Calculated properties

BaGaN (space group P4/nmm) by r2SCAN -> average volume per atom 22.1 Å^3/atom